{"compound": "IrAl2", "space_group": "P-62m", "system": "(10-10) surface, 6.1 Å film", "method": "r2SCAN+SOC", "remark": "doubtful", "electronic density of states near the Fermi level (within about 0.2 eV) [states/eV per atom]": 0.439}
{"compound": "CrAl3", "space_group": "P63/mmc", "system": "(0001) surface, 9.1 Å film", "method": "PBEsol+SOC", "electronic density of states near the Fermi level (within about 0.2 eV) [states/eV per atom]": 0.541, "largest atomic spin magnetic moment [μ_B]": 2.161, "largest magnitude of the atomic orbital moment μL [μ_B]": 0.007}
{"compound": "RuH", "space_group": "Fm-3m", "system": "(110) surface, 11.2 Å film", "method": "DFT (LDA)", "electronic density of states near the Fermi level (within about 0.2 eV) [states/eV per atom]": 0.717}
{"compound": "PtAu intermetallic", "space_group": "Cmmm, no. 65", "system": "(1 0 0)-oriented surface, 8.3 Å thick layer", "method": "vdW-DF3-opt1", "remark": "doubtful", "electronic density of states near the Fermi level (within about 0.2 eV) [states/eV per atom]": 0.987}
{"compound": "TiPt2Cu intermetallic", "space_group": "P4/mmm, no. 123", "system": "(1 1 0)-oriented surface, 11.4 Å thick layer", "method": "DFT (LDA)", "electronic density of states near the Fermi level (within about 0.2 eV) [states/eV per atom]": 0.410}
{"compound": "scandium bismuth telluride (Sc3BiTe2)", "space_group": "Immm, no. 71", "system": "(0 0 1)-oriented surface, 18.6 Å thick layer", "method": "DFT-HSE06", "electronic density of states near the Fermi level (within about 0.2 eV) [states/eV per atom]": 0.592}
{"compound": "MgTi2C", "space_group": "P63/mmc", "system": "(10-10) surface, 13.3 Å film", "method": "AM05", "electronic density of states near the Fermi level (within about 0.2 eV) [states/eV per atom]": 0.769}
{"compound": "RuCo2Al3 intermetallic", "space_group": "P4/mmm, no. 123", "system": "(1 1 0)-oriented surface, 6.1 Å thick layer", "method": "HSE12", "remark": "doubtful: the cells may be in different spin or electronic states, so their differences needn't come from the stated change", "electronic density of states near the Fermi level (within about 0.2 eV) [states/eV per atom]": 0.254}
{"compound": "CoNiCu3 intermetallic", "space_group": "I4mm, no. 107", "system": "(1 1 0)-oriented surface, 5.3 Å thick layer", "method": "r2SCAN+rVV10", "electronic density of states near the Fermi level (within about 0.2 eV) [states/eV per atom]": 0.730, "spin polarisation of the electronic states near the Fermi level [%]": -57.21, "largest atomic spin magnetic moment [μ_B]": 2.075}
{"compound": "PtNi5 intermetallic", "space_group": "P4/mmm, no. 123", "system": "(1 1 0)-oriented surface, 3.6 Å thick layer", "method": "r2SCAN+rVV10", "electronic density of states near the Fermi level (within about 0.2 eV) [states/eV per atom]": 1.296, "spin polarisation of the electronic states near the Fermi level [%]": -74.73, "largest atomic spin magnetic moment [μ_B]": 0.929}
{"compound": "Co5Ga6 intermetallic", "space_group": "Immm, no. 71", "system": "(0 0 1)-oriented surface, 18.0 Å thick layer", "method": "DFT-r2SCAN", "electronic density of states near the Fermi level (within about 0.2 eV) [states/eV per atom]": 0.506}
{"compound": "LaAuInGa2 intermetallic", "space_group": "Imm2, no. 44", "system": "(1 0 0)-oriented surface, 4.3 Å thick layer", "method": "DFT (LDA)", "electronic density of states near the Fermi level (within about 0.2 eV) [states/eV per atom]": 0.542}
{"compound": "Sc3Rh intermetallic", "space_group": "Pnma, no. 62", "system": "(0 1 0)-oriented surface, 12.6 Å thick layer", "method": "DFT-PBEsol", "electronic density of states near the Fermi level (within about 0.2 eV) [states/eV per atom]": 1.310}
{"compound": "Cu4Al intermetallic", "space_group": "P-3m1, no. 164", "system": "(0001)-oriented surface, 20.3 Å thick layer", "method": "DFT-r2SCAN", "electronic density of states near the Fermi level (within about 0.2 eV) [states/eV per atom]": 0.352}
{"compound": "hafnium zirconium titanium selenide (HfZrTi2Se8)", "space_group": "C2/m, no. 12", "system": "2D form, 2-layer", "method": "rev-vdW-DF2", "electronic density of states near the Fermi level (within about 0.2 eV) [states/eV per atom]": 0.144}
{"compound": "La4Sc intermetallic", "system": "(110)-oriented slab, t_film ≈ 8 Å, surface ∥ parent {100}_cubic, outermost La → Y", "method": "HISS", "electronic density of states near the Fermi level (within about 0.2 eV) [states/eV per atom]": 1.516}
{"compound": "scandium zinc gallium germanide (Sc3ZnGa3Ge2)", "space_group": "P-62m, no. 189", "method": "DFT-r2SCAN", "electronic density of states near the Fermi level (within about 0.2 eV) [states/eV per atom]": 0.409}
{"compound": "Sr2PtAl intermetallic", "space_group": "R3m, no. 160", "system": "(11-20)-oriented surface, 4.3 Å thick layer", "method": "optB88-vdW", "remark": "doubtful", "electronic density of states near the Fermi level (within about 0.2 eV) [states/eV per atom]": 0.616}
{"compound": "HoAu2 intermetallic", "space_group": "I4/mmm, no. 139", "method": "DFT-HSE06", "remark": "doubtful", "electronic density of states near the Fermi level (within about 0.2 eV) [states/eV per atom]": 0.290, "spin polarisation of the electronic states near the Fermi level [%]": 0.84}
{"compound": "calcium lanthanum palladium germanide (CaLaPd4Ge2)", "space_group": "P-6m2, no. 187", "system": "(11-20)-oriented surface, 6.5 Å thick layer", "method": "DFT-HSE06", "electronic density of states near the Fermi level (within about 0.2 eV) [states/eV per atom]": 0.320}
{"compound": "tin zinc antimonide (SnZn2Sb2)", "space_group": "I4cm, no. 108", "method": "DFT-r2SCAN", "remark": "doubtful", "electronic density of states near the Fermi level (within about 0.2 eV) [states/eV per atom]": 0.281}
{"compound": "calcium scandium selenide (CaScSe2)", "space_group": "P4/nmm, no. 129", "system": "(1 0 0)-oriented surface, 4.0 Å thick layer", "method": "DFT-HSE06", "electronic density of states near the Fermi level (within about 0.2 eV) [states/eV per atom]": 0.324}
{"compound": "Ti5Co6Cu intermetallic", "space_group": "Immm, no. 71", "system": "(0 0 1)-oriented surface, 6.0 Å thick layer", "method": "DFT-HSE06", "electronic density of states near the Fermi level (within about 0.2 eV) [states/eV per atom]": 0.595}
{"compound": "Nb5In2 intermetallic", "space_group": "C2/m, no. 12", "system": "(0 0 1)-oriented surface, 14.7 Å thick layer", "method": "HISS", "electronic density of states near the Fermi level (within about 0.2 eV) [states/eV per atom]": 0.695}
{"compound": "La8AuZn2", "space_group": "C2/m", "system": "(110) surface, 10.0 Å film", "method": "DFT-PBEsol", "electronic density of states near the Fermi level (within about 0.2 eV) [states/eV per atom]": 1.340}
{"compound": "Ta2MoGa intermetallic", "space_group": "P4/mmm, no. 123", "system": "(1 1 0)-oriented surface, 9.4 Å thick layer", "method": "DFT-PBEsol", "electronic density of states near the Fermi level (within about 0.2 eV) [states/eV per atom]": 0.721}
{"compound": "MgYAl intermetallic", "space_group": "P-62m, no. 189", "method": "DFT (LDA)", "electronic density of states near the Fermi level (within about 0.2 eV) [states/eV per atom]": 0.250}
{"compound": "HfZr4Ag", "space_group": "P4/mmm", "method": "DFT-HSE06", "electronic density of states near the Fermi level (within about 0.2 eV) [states/eV per atom]": 0.862}
{"compound": "V4MoIr5 intermetallic", "space_group": "P4/mmm, no. 123", "system": "(1 1 0)-oriented surface, 5.8 Å thick layer", "method": "DFT-PBEsol", "electronic density of states near the Fermi level (within about 0.2 eV) [states/eV per atom]": 1.189}
{"compound": "TaPt4 intermetallic", "space_group": "I4/m, no. 87", "method": "HISS", "electronic density of states near the Fermi level (within about 0.2 eV) [states/eV per atom]": 0.729}
{"compound": "AuAg intermetallic", "space_group": "Pmma, no. 51", "system": "(0 0 1)-oriented surface, 10.0 Å thick layer", "method": "v2-sregTM", "electronic density of states near the Fermi level (within about 0.2 eV) [states/eV per atom]": 0.281}
{"compound": "Ca3Mg4La", "space_group": "P4/mmm", "system": "(110) surface, 5.5 Å film", "method": "DFT-PBEsol", "remark": "doubtful", "electronic density of states near the Fermi level (within about 0.2 eV) [states/eV per atom]": 0.985}